With r2SCAN on HSE06 geometries, we obtain for a Si vacancy in zinc-blende GeSi (an ordered alloy, charge +1, spin 1/2, about C3v symmetry, nucleus: Ge with 3 Si at 2.40 to 2.42 Å, 3.78 Å from the atom with the most spin, mean of 3 alike) (remark: sensitive to the k-mesh; rough, as it's sensitive to the k-mesh; the isotropic part lacks core polarization) a ⁷³Ge isotropic HF parameter a of -24.2 MHz and a ⁷³Ge anisotropic hf coupling A_aniso (A∥ = A_iso + 2A_aniso) of -2.09 MHz.
With HSE, we obtain for a vacancy of Ge in diamond-cubic Ge [Fd-3m] (at the measured lattice, charge -3, spin 1/2, about C1 symmetry, nucleus: Ge with 4 Ge at 2.46 to 2.54 Å, 5.57 Å from the atom with the most spin) (remark: probably depends on the cell's size; sensitive to the k-mesh; rough, as it's sensitive to the k-mesh; the isotropic part lacks core polarization) a ⁷³Ge isotropic HF parameter a of -25.1 MHz and a ⁷³Ge anisotropic hf coupling A_aniso (A∥ = A_iso + 2A_aniso) of -3.41 MHz.
With HSE, we obtain for a N atom occupying an O lattice site in argutite (germanium dioxide) (charge +2, spin 1/2, about C1 symmetry, nucleus: Ge with 5 O at 1.83 to 1.91 Å and 1 N at 2.04 Å, 2.04 Å from the atom with the most spin) (remark: this charge is never the stable one; the isotropic part lacks core polarization) a ⁷³Ge isotropic HF parameter a of 8.05 MHz and a ⁷³Ge anisotropic hf coupling A_aniso (A∥ = A_iso + 2A_aniso) of 0.20 MHz.